Calculated properties

| compound | space group | system | method | remark | result |
|---|---|---|---|---|---|
| Ir/Ir(111), single adatom at an A-type step with alternating Ir and Mn edge atoms | - | - | transition-state theory on PBEsol | the same calculation in r2SCAN+rVV10 missed its lab check on barriers; the adatom is metastable, as it's lower once it enters or rearranges the surface; the added element's arrangement is assumed; the prefactor is assumed, and may be tenfold off; only a scale, as the barrier is under 3 kT | per-path rate constant for interlayer exchange down the step at 250 °C 3.3e+11 s⁻¹; per-path rate constant for interlayer exchange down the step at 400 °C 5.3e+11 s⁻¹ |
| AlN | P6_3mc | wurtzite structure, in compression along [0001], other stresses relaxed | DFT-r2SCAN | - | elastic strain energy per atom under a compressive strain of 9% 71.8 meV atom⁻¹; elastic strain energy per atom under a compressive strain of 9.5% 77.9 meV atom⁻¹; elastic strain energy per atom under a compressive strain of 10% 83.9 meV atom⁻¹ |
| reaction [Zr(HPO4)(OH)2(H2O)3](aq) ⇌ [Zr(HPO4)(OH)3(H2O)2]⁻(aq) + H⁺(aq) | - | ligand, in any protonation state: phosphate | ωB97M-V/C-PCM//B3LYP-D4 with no outer waters and a literature proton hydration energy | the same calculation in ωB97M-V/SMD missed its lab check | pKa (25 °C) -0.1 |
| reaction in which H2O2 oxidizes the Si-Si bond of the silicon model cluster Si(SiH3)2F-SiH3 in water | - | 3 further explicit waters, etchant at 1 mol/L, multistep oxidation | ωB97M-V/SMD//B3LYP-D4 | this method missed its lab check | electronic part (gas phase) of the Gibbs activation barrier at 25 °C -4.0 kJ mol⁻¹; continuum solvation term of the activation Gibbs energy ΔG‡ at 25 °C 20.0 kJ mol⁻¹; zero-point correction to the Gibbs free energy barrier at 25 °C 1.3 kJ mol⁻¹; thermal enthalpy contribution to the Gibbs free energy of activation at 25 °C -2.0 kJ mol⁻¹; activation entropy term −TΔS‡ at 25 °C 58.0 kJ mol⁻¹ |
| gaseous ZnEt2(NCMe)⁺ | - | doublet, cation of: (acetonitrile)diethylzinc | ωB97X-D3(BJ) | - | Hirshfeld atomic charge of Zn 0.56 e; least positive Hirshfeld charge on one ethyl ligand -0.07 e; most positive Hirshfeld charge on one ethyl ligand 0.18 e; Hirshfeld charge on the acetonitrile ligand 0.33 e; spin population (Hirshfeld) of the zinc atom 0.12; lowest Hirshfeld spin population on one ethyl ligand 0.16 |
| a-SiO2 with a surface OH coverage of 4.1 per nm² | - | reaction O-H* + MoCp2H2 → O-MoH(C5H5)2* + H2 (MoCp2H2 = bis(cyclopentadienyl)dihydridomolybdenum) at a full inhibitor layer of (dimethylamino)trimethylsilane (bound by SiMe3(NMe2) + H* → SiC3H9* + C2H7N; 2.8 per nm²), less one molecule per cell,, 1.45 nm² cell, gas at 10 Pa | transition-state theory on rev-vdW-DF2//r2SCAN+rVV10 | not checked against measurements; a spectator ligand has slipped on or left its metal; one patch of a glass that a learned potential made; the slab has a lower form; with estimated vibrations | Arrhenius activation energy at 250 °C, relative to the adsorbed state 2.42 eV; decadic logarithm of the rate coefficient in s⁻¹ for reaction out of the adsorbed state at 250 °C -10.6; log10 of the reverse rate constant in s⁻¹ at 250 °C -4.9; log10 of the reactive uptake coefficient at 250 °C -22.3 |
| NH2 adsorbed on Ni/Si-terminated NiSi(010) (axes b < a < c) | - | - | rev-vdW-DF2 | - | Bader charge on the adsorbate (net) -0.75 e; adsorption-induced work function shift Δφ for a surface area of 1.16 nm² per adsorbate -0.52 eV; top harmonic vibrational frequency of the adsorbed species 3357 cm⁻¹ |
| aqueous [Mg(H2PO4)(H2O)5]⁺ ion | - | octahedral, singlet, ligand bound by 1 phosphoryl O, protonated at phosphoryl O ×2; ligand, in any protonation state: phosphate | ωB97M-V/SMD//B3LYP-D4 with no outer waters | - | highest occupied molecular orbital (HOMO) energy -10.830 eV; lowest virtual orbital energy εL (possibly a diffuse state) 0.417 eV; implicit-solvent free energy of solvation -385.6 kJ mol⁻¹; dipole moment μ about the centre of mass 19.24 D |
| gas-phase reaction Ir(C2H4)2Cp → Ir(C2H4)Cp + C2H4 | - | - | RPBE//PBE0-D3(BJ) | not checked against measurements | ΔH_298K of reaction 148.3 kJ mol⁻¹ |
| aqueous cleavage of the Si-C bond of Si(OH)3-C≡CH (a cluster model of a low-k film, as made or after a plasma) by acid hydrolysis with H3O⁺ | - | 3 further explicit waters, etchant at 1 mol/L, associative path | r2SCAN-D4/SMD//B3LYP-D4 | this method missed its lab check; probably too high, as the hydronium must stay beside the bond | Gibbs free energy of association of the separated reactants into the reactant complex at 25 °C 25.4 kJ mol⁻¹; first transition-state free energy referenced to the reactants at infinite separation (silicon–oxygen bond formation, 25 °C) 78.9 kJ mol⁻¹; relative Gibbs energy of the intermediate adduct (25 °C, separated reactants taken as zero) 72.7 kJ mol⁻¹; free energy of the second transition state (Si–C bond breaking, 3 hydrogen transfers) with respect to the isolated reactants at 25 °C 127.8 kJ mol⁻¹; Gibbs free energy of the product complex relative to the separated reactants at 25 °C -27.2 kJ mol⁻¹ |
| oxygen-deficient wurtzite ZnO (2.08% of O sites vacant, no charge compensation) | - | stress-free, Zn48O47 cell, lowest unconstrained path found for polarization reversal in 48 formula units | DFT-r2SCAN | not checked against measurements | ferroelectric switching energy barrier 58.9 meV per formula unit |
| amorphous In-Ga-Zn oxide (In:Ga:Zn = 3:1:2) | - | O atom (bonded to 1 In, 1 Ga and 1 Zn; 3.80 Å from the defect) at interstitial H (charge -1; as a hydroxyl; nearest metals In at 2.6 Å, In at 2.6 Å, Ga at 2.7 Å, Zn at 2.8 Å and In at 3.1 Å) | DFT-r2SCAN | not checked against measurements; a learned potential made the glass; it may ionize in a larger cell; metals trap two of the electrons, and in HSE06 such forms are almost never as stable as charge +1; without the cell's charged background, about 0.2 eV higher per unit of positive charge; with the core hole its sign may differ | ΔEB(O 1s, initial state) with respect to the pristine-film O average -0.14 eV; O 1s binding energy shift in the initial-state approximation, relative to the same atom without the defect -0.05 eV |
| bixbyite In2O3 | - | cobalt on the indium site (Co(In)), charge 0, spin 2, on the In site with 6 O at a mean 2.18 Å, about S6 symmetry, nucleus: O with 4 In at 2.14 to 2.21 Å, 4.52 Å from the atom with the most spin, mean of 6 alike | PBEsol on HSE06 geometries | - | ¹⁷O hyperfine coupling (Axx + Ayy + Azz)/3 -0.54 MHz; b(¹⁷O) in A∥ = a + 2b -0.39 MHz; quadrupolar coupling constant χ of oxygen-17 1.26 MHz; Voronoi spin population of the atom 0.009 electrons |
| free-standing (001) slab of polar orthorhombic (Pca21) HfO2 with 2 cation layers | - | polar axis c, in-plane lattice relaxed, with areas as cut, bare, faces named by its polarization as cut | r2SCAN+rVV10 | not checked against measurements; the film left that phase as it relaxed, and what it became depends on the search | mean nearest-neighbor cation–anion distance in cation layer 1 from the polarization's positive face 2.043 Å; mean nearest-neighbor cation–anion distance in cation layer 2 from the polarization's positive face 2.043 Å |
| c-Si | - | complex of gold on a lattice site and hydrogen at an interstitial site (Au(Si)–H(i)), net spin 1 μB at charge +1 and 2 μB at charge 0 | DFT-r2SCAN | the spin is unsure; such values missed their lab check | Franck–Condon relaxation energy in charge state +1 after a vertical transition from charge state 0 0.04 eV; mean number of phonons emitted (Huang–Rhys factor) on relaxing in charge state +1 from the charge 0 geometry 2.1; effective vibrational quantum ħΩ at charge +1 along the generalized coordinate Q between charge states +1 and 0 20 meV; Franck–Condon relaxation energy in charge state 0 after a vertical transition from charge state +1 0.06 eV; mean number of phonons emitted (Huang–Rhys factor) on relaxing in charge state 0 from the charge +1 geometry 3.0; effective vibrational quantum ħΩ at charge 0 along the generalized coordinate Q between charge states +1 and 0 21 meV |
| Si-O bond breaking by F⁻(aq) in SiO2 modeled as a Si(OH)F2-OSi(OH)3 cluster | - | 3 further explicit waters, etchant at 1 mol/L, associative path | r2SCAN-D4/SMD//B3LYP-D4 | this method missed its lab check | largest free energy barrier at 25 °C measured from the reactants or any preceding minimum 59.8 kJ mol⁻¹; log10 of the pseudo-first-order Eyring rate constant per bond in s⁻¹ at 25 °C and 1 mol/L etchant 2.3 |
| an O vacancy near the interface of SiO2 on the polar faces of GaN | - | 0.7 Å into the amorphous SiO2 from interface 1, the Ga face, (0001), of GaN against SiO2, total charge 0, reaction: the O vacancy + H2 → 2 H on its cations | r2SCAN+rVV10 + transition-state theory with a kT/h prefactor | one path at one site in one model; not checked against measurements | log₁₀ of the forward reaction rate (s⁻¹) including zero-point energy at 125 °C 8.8; log₁₀ of the forward reaction rate (s⁻¹) including zero-point energy at 400 °C 10.7; log10 of the backward rate constant in s⁻¹, including ZPE correction, at 125 °C -7.5; log10 of the backward rate constant in s⁻¹, including ZPE correction, at 400 °C 1.1 |
| two-atom system of uncharged Li and Te in free space | - | lowest electronic state found, relative to the separate atoms | scalar-relativistic LDA | not checked against measurements | interaction energy at a separation of 0.1 Å 10375.4 eV; interaction energy at a separation of 0.125 Å 7167.2 eV; interaction energy at a separation of 0.15 Å 5236.7 eV; interaction energy at a separation of 0.2 Å 3115.7 eV; interaction energy at a separation of 0.25 Å 1987.0 eV; interaction energy at a separation of 0.3 Å 1317.5 eV |
| tetragonal rutile SnO2 | - | boron interstitial migration, path: the lowest for long-range travel along one line, charge +3 | DFT-HSE06 | not checked against measurements | migration energy ΔEm 1.01 eV; volume of migration, defined as +∂Em/∂p 1.6 Å^3; strain derivative of the migration barrier for biaxial strain in the (001) plane (tensile positive) -77 meV/%; (∂Em/∂ε)_min over orientations, uniaxial stress along [100], tension positive -54 meV/%; (∂Em/∂ε)_max over orientations, uniaxial stress along [100], tension positive 22 meV/% |
| zincblende BP | - | sodium at an interstitial site (Na(i)), charge +1, no free-carrier scattering, 1e20 defects/cm³ | HSE06 (partly with r2SCAN force constants) + T-matrix and Boltzmann transport | the same calculation in r2SCAN missed its lab check on dopants that give free carriers | lattice thermal conductivity (LTC) at T = 200 K 439 W m⁻¹ K⁻¹; lattice thermal conductivity (LTC) at T = 400 K 197 W m⁻¹ K⁻¹; lattice thermal conductivity (LTC) at T = 600 K 137 W m⁻¹ K⁻¹ |
| aqueous conversion of [Co(HO2)(H2O2)(O2)(H2O)3] (octahedral, quintet, ligand bound by 2 O and 1 OH, protonated at O ×2 and coordinated O) to [Co(HO2)3(H2O)3] (octahedral, singlet, ligand bound by 3 O, protonated at O ×3) | - | balanced by liquid water; ligand, in any protonation state: peroxide | r2SCAN-D4/SMD//B3LYP-D4 with no outer waters | not checked against measurements; a ligand is largely a radical, so the oxidation state is only formal | standard-state Gibbs free energy change (25 °C) -36.0 kJ mol⁻¹ |
| monoclinic ZrO2 | P21/c | Si on Zr's site, charge +1, spin 1/2, about C1 symmetry, nucleus: Zr with 7 O at 2.04 to 2.30 Å, 3.51 Å from the atom with the most spin | r2SCAN on HSE06 geometries | the isotropic part lacks core polarization; in a test radical the isotropic part was over 25% off the all-electron value | ⁹¹Zr dipolar hyperfine term T (A∥ = a_iso + 2T) -0.37 MHz |
| the gas-phase dissociation ZnFCl → ZnCl + F | - | - | CCSD(T)//ωB97X-D3(BJ) | not checked against measurements | 0 K bond dissociation energy 5.29 eV |
| Cl in place of one Si atom 1.9 Å below the Si-terminated PtSi(011) surface | - | axes b < a < c | r2SCAN+rVV10 on rescaled rev-vdW-DF2 geometries | the same calculation in rev-vdW-DF2 missed its lab check on pure metals; metastable, as a structure with a displaced host atom lies over 1 eV lower | incorporation energy of Cl in place of Si (Cl supplied by gaseous HCl minus ½ H2, displaced atom going to crystalline Si) 3.58 eV; ΔE_seg (this site minus the equivalent site at 5.1 Å depth) 0.38 eV |